Simulation summary

Within optB88-vdW, Mn4Ir3PtSn4 [P-43m] (remark: not the ground state; doubtful: it includes the strain energy of another functional's geometry) is found to have an alloy formation enthalpy from the F$\bar{4}$3m parent compounds MnPtSn and MnIrSn of 0.808 meV per atom.